Calculated properties

A surface Ir atom (bonded to 9 Ir, and to O of the adsorbate; 0.1 Å above the adsorbate-free surface's top heavy atom) beside reacted MoOCl4 (split into Cl3MoO (on Ir) and Cl (on Ir)) on bare Ir(111) slab (adsorbed at an areal density of 0.98/nm²) was studied in r2SCAN+rVV10 (remark: other products may be lower), where its shortest bond length Ir-Ir equals 2.63 Å, its longest bond length Ir-Ir equals 2.86 Å and its bond length Ir-O (to the adsorbate) equals 2.05 Å.